Compound; Space group; System; Theory; Remark; Result
tetragonal CaB₂C₂; I4/mcm; (100) face, 8.0 Å thin film; revTPSS; doubtful: it includes the strain energy of another functional's geometry; E_surf 2.28 J m⁻²
cubic Hf₃N₄; -; palladium replacing hafnium (Pd_Hf), 1 out of 12; HSE; -; ΔE_sub 8.86 eV
Ti7Cu3Al4; P4mm; -; HSE; -; formation energy -0.24 eV/atom
tetragonal LaAg₃Al; I4mm; -; GGA-PBEsol; -; "DOS within ~0.2 eV of EF 0.686 states/eV per atom; G_VRH 12.62 GPa; Hill Young's modulus EH 35.95 GPa; C11 81.28 GPa; C12 73.98 GPa; C13 82.06 GPa"
La2Zn6SiGe; Amm2; -; WC; -; "DOS within ~0.4 eV of EF 0.279 states/eV per atom; mixing energy relative to LaZn₃Si and LaZn₃Ge in the I4mm structure 0.005 meV/atom"
2H-ScCuO₂; P6₃/mmc; vanadium replacing copper, 12.5% V doping; GGA-PBEsol; doubtful: the moment doesn't fit the electron count, so bands are partly filled on this k-mesh; "net magnetic moment of the simulation cell (spin only) 2.125 μB; maximum local spin moment 1.430 μB"
tetragonal Li₆S₂Se; I4/mmm; (101) face, 4.0 Å thin film; GGA-PBEsol; -; ionization energy 4.90 eV
hexagonal Hf₂S; P6₃/mmc; cobalt replacing hafnium (Co_Hf), 1 out of 16; HSE; doubtful: it includes the strain energy of another functional's geometry; ΔE_sub 1.27 eV
rhombohedral CoPtF₆; R3̄; gallium replacing cobalt (Ga_Co), 1 out of 4; WC; -; "theoretical largest spacing between adjacent energy levels near the Fermi level 0.416 eV; theoretical E_LUMO − E_HOMO 0.000 eV"
trigonal CdZn₇O₈; P3m1; neutral oxygen interstitial (Oᵢ), 48-atom simulation cell; HISS; -; "theoretical largest spacing between adjacent energy levels near the Fermi level 2.682 eV; theoretical E_LUMO − E_HOMO 2.682 eV"
LaPTe; -; film, in (010) orientation,, film thickness ~8 Å, plane indexed on the ordered lattice; optB88-vdW; doubtful: the gap is so narrow that the bands may be crossed or inverted; theoretical E_gap 0.12 eV
tetragonal V₇Cr; I4/mmm; niobium replacing chromium (Nb_Cr), 1 out of 4; r²SCAN; -; ΔE_sub 0.20 eV